{"compound": "Zn3Li2S4", "space_group": "P-42m, no. 111", "method": "DFT-r2SCAN", "shear modulus μ [GPa]": 34, "elastic modulus (E) [GPa]": 86}